Computed values

Q: What does PBEsol+DMFT give for a thin film exposing the (101) face of Zr<sub>2</sub>TiZn<sub>3</sub> intermetallic (about 12 Å thick ({310} on the underlying cubic axes), with Mg for the outermost Zn)?
A: The largest lasting magnetic moment of any d shell in the paramagnetic regime is 0.519 μB, the largest unscreened (instantaneous) d-shell local moment is 1.813 μB and the m*/m<sub>band</sub> is 1.156.

Q: What does PBEsol+DMFT give for P substituting for As (3-fold site) in Tb2NiAs2 (P63/mmc) (1 in 12)?
A: The largest lasting magnetic moment of any d shell in the paramagnetic regime is 0.032 μB and the largest unscreened (instantaneous) d-shell local moment is 0.969 μB.

Task: estimate the PBEsol+DMFT result for substitutional indium on the niobium site in 2H-niobium disulphide (1 in 8).
Answer: largest lasting magnetic moment of any d shell in the paramagnetic regime 0.249 μB and largest unscreened (instantaneous) d-shell local moment 1.697 μB

Q: What does PBEsol+DMFT give for La3Fe5O12 (Ia-3d)?
A: The largest lasting magnetic moment of any d shell in the paramagnetic regime is 4.731 μB and the largest unscreened (instantaneous) d-shell local moment is 4.756 μB.

Q: What does PBEsol+DMFT give for neutral hydrogen in an interstitial position in tantalum vanadium oxide Ta<sub>2</sub>VO<sub>6</sub> (No. 162) (27-atom cell)?
A: The largest lasting magnetic moment of any d shell in the paramagnetic regime is 2.961 μB and the largest unscreened (instantaneous) d-shell local moment is 3.048 μB.

Q: What does PBEsol+DMFT give for a neutral indium antisite on the manganese site (next to 4 Co and 4 Mn) in Mn<sub>2</sub>CoIn intermetallic (No. 216) (32-atom cell)?
A: The largest lasting magnetic moment of any d shell in the paramagnetic regime is 3.243 μB and the largest unscreened (instantaneous) d-shell local moment is 3.472 μB.

Task: estimate the PBEsol+DMFT result for a (100) slab of dittmarite-type KH<sub>2</sub>MnPO<sub>5</sub> (5.7 Å film) (remark: not the ground state).
Answer: largest lasting magnetic moment of any d shell in the paramagnetic regime 4.847 μB and largest unscreened (instantaneous) d-shell local moment 4.862 μB

Task: estimate the PBEsol+DMFT result for substitutional manganese on the tantalum site in TaP (tantalum phosphide) (No. 109) (5.56% Mn).
Answer: largest lasting magnetic moment of any d shell in the paramagnetic regime 2.321 μB and largest unscreened (instantaneous) d-shell local moment 2.974 μB